Simulation summary

According to PET-OMat-S (machine-learned potential), the (110) surface of NbVCo2 (P4/mmm) (5.9 Å film) has a surface energy γ of 2.28 J/m2.
At the DFT-PBEsol level, MnCu$_3$Fe$_6$Al$_6$ (C2, #5) shows a formation energy of -0.18 eV/atom.
At the DFT-PBEsol level, a neutral interstitial N atom (N$_{\mathrm{i}}$) in La$_3$RhAl$_3$Ge$_2$ (P31m, #157) (relative to the pure elements, supercell of 27 atoms) shows a formation energy E$_f$ of -0.80 eV.
At the DFT-r2SCAN level, the (010) surface of La2IrPd (P21/m) (4.4 Å film) shows a work function φ of 2.32 eV.
According to DFT-r2SCAN, a Rb$_3$BAs$_2$(110) slab (C2/c, #15) (13.0 Å thin film) has an electron affinity (EA) of 1.21 eV.
According to DFT-HSE06, Ag substituting for Al in Ti3Al (P63/mmc) (1 in 6) has a computed energy of the lowest unoccupied state relative to the highest occupied state of 0.000 eV.
At the HISS level, AgCu$_2$ (Fd-3m, #227) shows a density of states within about 0.4 eV of the Fermi energy of 0.223 states/eV per atom.
According to optPBE-vdW, a Fr$_2$HgF$_2$Cl$_2$(100) slab (I4/mmm, #139) (9.9 Å thin film) (remark: doubtful: it includes the strain energy of another functional's geometry) has a surface energy γ of 0.28 J/m2.